crystal  system  method  remark  result
gas-phase reaction Rh(iPr-amd)(cod) → Rh(iPr-amd) + cod  cod: 1,5-cyclooctadiene, iPr-amd: N,N'-diisopropylacetamidinato  PBE0-D3(BJ)  not checked against measurements; the functionals disagree widely; a ground state's spin is unsure  ΔH_diss(298 K) of the bond 362.4 kJ/mol; reaction entropy ΔS_r (298 K, 1 bar) 226 J/(mol K)
non-crystalline HfO2 with 6.7 surface OH groups per square nanometer  reaction O-H* + Ru(EtCp)2 → O-Ru(EtCp)* + EtCpH (Ru(EtCp)2 = bis(ethylcyclopentadienyl)ruthenium) at a full inhibitor layer of acetylacetone (enol) (bound by Hacac + OH* → C5H7O2* + H2O; 3.3 per nm²), supercell area 1.19 nm², p_gas = 10 Pa  transition-state theory on optB88-vdW//r2SCAN+rVV10  not checked against measurements; a surface atom is drawn up, over an unknown barrier; one patch of a glass that a learned potential made; with estimated vibrations  Arrhenius activation energy of the gaseous product's desorption step, 250 °C 0.94 eV; log10 of the desorption rate constant of the gaseous product in s⁻¹ at 250 °C 9.6
O-vacancy defect near the Hf0.5Zr0.5O2(100) (orthorhombic)/SiO2 (amorphous) interface  0.3 Å into the orthorhombic Hf0.5Zr0.5O2 from interface 1, total charge 0, reaction: the O vacancy + H2 → 2 H on its cations  HSE06 + transition-state theory with a kT/h prefactor  one path at one site in one model; the bonds that change differ from those named; the reactants have a lower arrangement; not checked against measurements  log10(k_forward [s⁻¹]), ZPE included, at 125 °C 1.9; log10(k_forward [s⁻¹]), ZPE included, at 400 °C 6.6
clean ruthenium (0001) surface  full inhibitor layer of phenol (bound by phenol → C6H5O* + ½ H2), 2.5 molecules per nm² in a 1.57 nm² surface cell  r2SCAN+rVV10  this method missed its lab check on layers' densities and losses  reaction energy per molecule, averaged over the layer -2.84 eV; reaction energy for re-adsorption of the most weakly bound molecule -2.24 eV